Compound; Symmetry; Case; Method; Remark; Result
In5Al3P7As; R3m; neutral missing In atom (v_In) (site 2 of 5), 64-atom cell; vdW-DF; -; largest atomic spin magnetic moment 0.592 Bohr magnetons
SnMoO4; I4_1md; W-on-Mo substitution (W_Mo), 1 in 4; r2SCAN meta-GGA; not the ground state; largest atomic spin magnetic moment 1.621 Bohr magnetons
MnSb2O6; P-31m; (11-20) surface, 10.4 Å film; HSE06 hybrid DFT; -; largest atomic spin magnetic moment 4.480 Bohr magnetons
SrV2MoO8; C2/m; -; DFT (PBEsol); -; largest atomic spin magnetic moment 1.099 Bohr magnetons
YMoO3; Pnma; (100) surface, 11.8 Å film; HSE06 hybrid DFT; not the ground state; largest atomic spin magnetic moment 1.906 Bohr magnetons
ZrTiSn; I4/mmm; (100) surface, 5.9 Å film; DFT (PBEsol); doubtful; largest atomic spin magnetic moment 1.004 Bohr magnetons
MnN; I4/mmm; P-on-N substitution (P_N), 1 in 16; HISS; -; largest atomic spin magnetic moment 3.754 Bohr magnetons
Co8Ni3; C2/m; -; HSE06 hybrid DFT; doubtful: the cells may be in different spin or electronic states, so their differences needn't come from the stated change; largest atomic spin magnetic moment 1.967 Bohr magnetons
Np2Se5(001) surface; P4_2/nmc; 15.5 Å film; rVV10; doubtful: the k-mesh, or the interpolation on it, may be too coarse; largest atomic spin magnetic moment 3.295 Bohr magnetons
SrMn2F6(10-11) surface; P-31m; 14.0 Å film; DFT (PBEsol); doubtful: the result may have an error that comes from the set-up or the analysis; largest atomic spin magnetic moment 4.348 Bohr magnetons
NaLiCuF6(11-20) surface; P312; 7.5 Å film; r2SCAN+D3(BJ)-ATM; -; largest atomic spin magnetic moment 1.230 Bohr magnetons
Fe2HfF8; I-42m; -; SOGGA; -; largest atomic spin magnetic moment 3.667 Bohr magnetons
KAgOsCl6; P312; -; PBEsol+SOC; doubtful: the moment doesn't fit the electron count, so bands are partly filled on this k-mesh; "largest atomic spin magnetic moment 0.952 Bohr magnetons; largest magnitude of the atomic orbital moment μL 0.309 Bohr magnetons"
Sc2V2O7(010) surface; C2/m; 8.9 Å film; HSE06 hybrid DFT; -; largest atomic spin magnetic moment 0.800 Bohr magnetons
Cs6OTe2; P-3; Sb-on-Te substitution (Sb_Te), 1 in 6; DFT (PBEsol); -; largest atomic spin magnetic moment 0.257 Bohr magnetons
FrMnSb; P4/nmm; -; mTASK; -; largest atomic spin magnetic moment 4.556 Bohr magnetons
CrAl(010) surface; Pnma; 4.1 Å film; r2SCAN meta-GGA; -; largest atomic spin magnetic moment 1.213 Bohr magnetons
Ca3CoMnO6; R-3c; -; r2SCAN+rVV10; -; largest atomic spin magnetic moment 2.642 Bohr magnetons
Mn2Cr3AlS8; R-3m; -; SOGGA11; -; largest atomic spin magnetic moment 4.138 Bohr magnetons
HfTiGe2O8; Imm2; neutral Ge vacancy (site 1 of 2), 24-atom cell; r2SCAN meta-GGA; -; largest atomic spin magnetic moment 0.614 Bohr magnetons
Rb2MnI6; Fm-3m; -; PBEsol+SOC; -; "largest atomic spin magnetic moment 3.317 Bohr magnetons; largest magnitude of the atomic orbital moment μL 0.098 Bohr magnetons"
VMnAl2; F-43m; (110) surface, 8.3 Å film; DFT-LDA; doubtful; largest atomic spin magnetic moment 2.345 Bohr magnetons
BaVSn2F8; P-1; -; r2SCAN meta-GGA; -; largest atomic spin magnetic moment 2.406 Bohr magnetons
T′-La4Ni3O8; -; Cr-on-Ni substitution (Cr_Ni) (site 1 of 2), 1 in 6; BEEF-vdW; doubtful: differences from other cells or methods may come from unequal k-meshes, smearings or other settings; largest atomic spin magnetic moment 3.224 Bohr magnetons
Sr2MnZnO2S2; Cm; -; DFT (PBEsol); -; largest atomic spin magnetic moment 3.559 Bohr magnetons
GdNbO4(001) surface; P2/c; 10.6 Å film; HSE03; -; largest atomic spin magnetic moment 6.948 Bohr magnetons
Fr2MoOCl5; I4mm; -; HSE06 hybrid DFT; -; largest atomic spin magnetic moment 0.484 Bohr magnetons
Li2UBr6; C2/m; (010) surface, 11.7 Å film; r2SCAN+SOC; -; "largest atomic spin magnetic moment 1.998 Bohr magnetons; largest magnitude of the atomic orbital moment μL 0.867 Bohr magnetons"
CrFeSi; F-43m; (110) surface, 5.6 Å film; MS2; doubtful; largest atomic spin magnetic moment 2.664 Bohr magnetons
In4Ga3AlP8; Pm; neutral missing In atom (v_In) (site 1 of 4), 32-atom cell; DFT-LDA; -; largest atomic spin magnetic moment 0.620 Bohr magnetons
CsCrVCl6(11-20) surface; P312; 9.3 Å film; r2SCAN meta-GGA; -; largest atomic spin magnetic moment 3.151 Bohr magnetons
NiBi2F8; C2/m; free-standing 2D crystal, 2 layers; r2SCAN+rVV10; not the ground state; largest atomic spin magnetic moment 1.756 Bohr magnetons